DFT results

Task: estimate the HSE06 result for Y4CoNi3Ga8 (Cm, monoclinic).
Answer: density of states within about 0.4 eV of the Fermi energy 0.404 states/eV per atom